| crystal | case | functional | remark | result |
|---|---|---|---|---|
| wurtzite AlN with Ge on 6.25% of the cation sites and compensating vacancies on 2.08% of the cation sites | stress-free, one quasi-random Al44Ge3N48 cell, lowest unconstrained path found for polarization reversal in 48 formula units | HSE06 on r2SCAN+rVV10 geometries | not checked against measurements | activation barrier for ferroelectric switching 77.8 meV per formula unit |
| Be-doped GaN (P63mc, 2.78% of Ga sites substituted, 1.2×10²¹ cm⁻³) | periodic charge-neutral doping, pristine r2SCAN lattice constants, SOC not included | r2SCAN meta-GGA | not checked against measurements | doping-induced valence band edge shift (aligned at the host cores) 0.072 eV; spectral weight retained by the valence band edge 96 %; Be character of the VBM 0.4 %; ΔE<sub>C</sub> on doping (host-core aligned) 0.084 eV; unfolded weight at the conduction band edge E<sub>c</sub> 99 %; Be contribution to the conduction band minimum 0.4 % |
| single Ir adatom at an Si-substituted B-type step of Ir(111), with every second edge atom replaced by Si | - | GGA-PBEsol | the same calculation in r2SCAN+rVV10 missed its lab check on barriers; the adatom is metastable, as it's lower once it enters or rearranges the surface; the added element's arrangement is assumed | E<sub>a</sub> for hopping on the upper terrace 0.420 eV; barrier to adatom hopping along the ascending step edge, on the lower terrace side 1.354 eV; step-descent barrier by hopping, from the upper step edge 0.654 eV; ΔE<sub>ES</sub> for the hopping mechanism, E<sub>TS</sub>(descent) − E<sub>TS</sub>(terrace) -0.618 eV; step-descent barrier by exchange, from the upper step edge 0.302 eV; excess energy of the exchange-descent transition state over the terrace-diffusion transition state -0.970 eV |
| gaseous W(OMe)⁺ | quintet, cation of: methoxotungsten | r2SCAN-D4//ωB97X-D3(BJ) | - | ΔE<sub>elec</sub>(triplet − quintet) 0.93 eV |